When Al substituting for Ge (Al_Ge) in TaNb2Ge2 (P4/mbm) (1 in 12) is calculated with PBEsol, the mean density of states in a window of roughly ±0.4 eV centred on E_F is 0.534 states/eV per atom.
When Cu2BiO4 (I41/a) is calculated with vdW-DF-cx, the net spin moment is 0.01 Bohr magnetons per atom.
When Hg6Zn11FeSe18 (P31m) is calculated with HSE06, the maximum spin magnetic moment on a single atom is 3.535 Bohr magnetons.
We ran r2SCAN on Ta2NbCo9 (R-3m) and found that its bulk modulus B is 269 GPa.
We ran HISS on a two-dimensional structure of GaSF (P3m1) (2 layers) (remark: doubtful) and found that its E_vac − E_VBM is 4.56 eV.
We ran r2SCAN on Cs3IrH6 (110) (Fm-3m) (6.3 Å film) and found that its EA is 0.81 eV.
When thallous nitrite (10-10) (P3121) (15.9 Å film) is calculated with HSE06, the ⟨d_NN⟩ is 1.640 Å and the shortest interatomic distance is 1.228 Å.
We ran SevenNet-l3i5 (machine-learned potential) on a neutral Ga vacancy in Cu2GaAlO4 (Pmma) (32-atom cell, from the pure elements) and found that its formation energy E_f is 6.27 eV.